Simulation summary

## AlN(10-10) passivated with one NH2 group on every outermost Al and one H atom on every outermost N, band of the N-H stretch of weakly hydrogen-bonded NH bonded to three Al (2 modes per cell) at the reacting site before the step N-H* + HfCl4 → N-HfCl3* + HCl, 0.9 nm² cell
rev-vdW-DF2 results
mean length of the stretching bonds: 1.040 Å

## Re3N [P-6m2]
PBEsol + Boltzmann transport results
remark: the same calculation in r2SCAN missed its lab check
phonon-limited resistivity at 373 K (along a): 20.7 μΩ cm
phonon-limited resistivity at 373 K (along c): 12.8 μΩ cm
phonon-limited resistivity at 373 K (averaged over directions): 17.1 μΩ cm

## gas-phase dissociative ionization e⁻ + Co(CO)2(NO)(NCMe) → Co(CO)2(NCMe)⁺ + NO + 2 e⁻, NCMe: acetonitrile
r2SCAN-D4//ωB97X-D3(BJ) results
remark: not checked against measurements
thermochemical threshold energy at 0 K: 8.70 eV

## TiSi2 [Fddd], free-standing 1.07 nm thick (001) film, with a the shortest axis and c the longest, 5 atomic layers, with 5.1 O atoms/nm² adsorbed in an ordered layer on the top face, 300 K, current along [100]
RPBE on rescaled r2SCAN geometries results
remark: not checked against measurements
ballistic conductance per width: 6.27 G₀/nm
ballistic conductance per cross-sectional area: 0.452 ×10¹⁵ S/m²
ratio to the bulk's ballistic conductance per area: 0.683
ratio to the bulk's conductivity (at the same constant relaxation time): 0.390

## hydrogen-terminated silicon (110) surface with one H atom on each topmost Si, Si2H6 adsorbed, 1.25 nm² cell
HSE06-D3(BJ)//r2SCAN+rVV10 results
remark: not checked against measurements
molecular adsorption energy (negative if bound): -0.34 eV

## monoclinic (P21/c) Hf0.5Zr0.5O2 with La on 6.25% of the cation sites and F on 3.12% of the anion sites, stress-free, one quasi-random Hf15Zr15La2O62F2 cell
r2SCAN+rVV10 results
mean static permittivity (at fixed strain): 19.3
lowest principal static permittivity (at fixed strain): 16.0
middle principal static permittivity (at fixed strain): 19.9
highest principal static permittivity (at fixed strain): 21.9

## amorphous oxide with a metal composition of In:Ga:Zn = 2:1:2, O atom (bonded to 1 In, 1 Ga and 2 Zn at 1.88 to 2.16 Å), defect-free, quenched sample 4
HSE06 on r2SCAN geometries results
remark: such values missed their lab check; a learned potential made the glass
quadrupole coupling C_Q of ¹⁷O: 2.00 MHz

## α-aluminium oxide [R-3c], interstitial nitrogen atom, charge -1, C1 symmetry, local vibrational mode: the 2nd highest of 2
r2SCAN results
remark: may lie within the host's longitudinal optical band
share of the mode's kinetic energy (on the defect's N): 0.58
share of the mode's kinetic energy (on an Al 1.84 Å from the defect's N): 0.11
share of the mode's kinetic energy (on an Al 1.89 Å from the defect's N): 0.04
angle of the motion from the c axis (for the defect's N): 49 degrees

## w-AlN:In with In at 25% of cation sites, filling adjacent (0001) cation layers successively, stress-free, Al36In12N48 cell, single domain
HSE06 results
remark: not checked against measurements
piezoelectric constant e33: 1.20 C/m²
piezoelectric constant e31: -0.51 C/m²
piezoelectric constant e15: -0.41 C/m²
piezoelectric constant e31,f of a clamped film: -0.85 C/m²

## the gas-phase dissociation PCl2(NEt2) → PCl2 + NEt2
PBE0-D3(BJ)//ωB97X-D3(BJ) results
remark: not checked against measurements
bond dissociation energy at 0 K: 2.94 eV

## amorphous InGaZnO4 of low density (5.24 g/cm³), O atom (neighbours Zn at 1.92 Å (which has 4 O), Zn at 2.00 Å (4 O), In at 2.21 Å (5 O), In at 2.23 Å (6 O)), defect-free, quenched sample 5
HSE06 ΔSCF on r2SCAN geometries results
remark: not checked against measurements; a learned potential made the glass
core-level O 1s binding-energy shift (relative to its element's mean in the defect-free film): -0.43 eV

## initially bare a-HfO2 with 0.8 HF adsorbed per nm², reaction HF(g) → HF(surface, split or whole), 1.20 nm² cell
rev-vdW-DF2//r2SCAN+rVV10 results
remark: not checked against measurements; one patch of a glass that a learned potential made
mean reaction energy (from zero up to this coverage): -2.58 eV

## TiO2 in the rutile structure with Be on 1 of the Ti sites and F on 2 of the O sites in 8 formula units, lowest arrangement found, stress-free, space group Cm, the ideal rutile cell's axes a ≤ b, single domain at 0 K and fixed strain
PBEsol results
remark: the same calculation in r2SCAN+rVV10 missed its lab check; the cell is polar, so this may be a frozen ferroelectric's response; undoped rutile TiO2 comes out much too soft
lowest principal static permittivity: 63.9
middle principal static permittivity: 79.0
highest principal static permittivity: 99.6

## LaB2C2 [P4/mbm], r2SCAN structure
HSE06 results
mean Fermi velocity: 9.07 ×10⁵ m/s

## La-doped HfO2/SiO2 gate stack on Si(001), O atom (bonded to 2 Si at 1.61 to 1.69 Å with an angle of 134°; 3.5 Å from the defect's centre; 0.9 Å into the amorphous SiO2 from the Si/SiO2 interface at the channel's lower face) at a Si dangling bond (backed by three Si) (charge -1; 0.4 Å into the Si from the Si/SiO2 interface at the channel's lower face) in a stack
HSE06 ΔSCF results
remark: atoms' shifts narrowly missed their lab check; one small model of the interface
core-level O 1s binding-energy shift (relative to the same atom without the defect): -0.51 eV

## third transition state in the aqueous cleavage of the Si-O bond of Si(OSiH3)2F-OSiH3 (a cluster model of SiO2) by water (helped by H2PO4⁻), 3 further explicit waters, etchant at 1 mol/L, associative path; at this point: H transfer
B3LYP-D4/C-PCM results
Si-O distance (bond to the leaving group): 1.892 Å
magnitude of the imaginary frequency: 367 cm-1